First-principles data

Compound, System, Theory, Remark, Surface energy [J/m2]
galena (lead sulfide), "(110) face, slab thickness = 10.4 Å", DFT-PBE, doubtful: it includes the strain energy of another functional's geometry, 0.44